Computed values

* 4H-SiC [P63mc, no. 186], nitrogen-hydrogen pair (N_{i}–H_{i}), 4H polytype, charge +1, spin 1/2, about Cs symmetry, nucleus: Si with 1 N at 1.75 Å and 3 C at 1.84 to 1.88 Å, 1.75 Å from the atom with the most spin: r²SCAN on HSE06 geometries site spin magnetisation (Voronoi-cell integration) -0.002 electrons
* diamond cubic Si [Fd-3m], Mn on Si's site, charge -2, spin 5/2, about Td symmetry, nucleus: Si with 3 Si at 2.33 Å and 1 Mn at 2.43 Å, 2.43 Å from the atom with the most spin, mean of 4 alike: DD-PBE0 on HSE06 geometries site spin magnetisation (Voronoi-cell integration) 0.050 electrons
* β-Si3N4, vacancy-phosphorus pair (V_{N}–P_{Si}), charge -1, spin 1/2, on the N site with 3 Si at a mean 1.74 Å, about C1 symmetry, nucleus: Si with 4 N at 1.71 to 1.74 Å, 3.03 Å from the atom with the most spin: PBEsol on HSE06 geometries (remark: this charge is never the stable one) site spin magnetisation (Voronoi-cell integration) 0.012 electrons
* alpha-quartz SiO2 [P3221], P on Si's site next to a vacancy of Si, charge 0, spin 1/2, about C1 symmetry, nucleus: P with 4 O at 1.45 to 1.58 Å, part of the defect, 3.87 Å from the atom with the most spin: DFT-HSE06 site spin magnetisation (Voronoi-cell integration) 0.000 electrons